When AlH(CH3)2F* dissociation to AlH(CH3)F* + CH3* on Al3Ti(110)-Al is calculated with rev-vdW-DF2, the d(Al–C) at the transition state for the bond being cleaved is 2.44 Å, the ν_imag of the transition state (magnitude, slab frozen) is 72 cm-1 and the ZPE correction to Ea,fwd is 0.01 eV.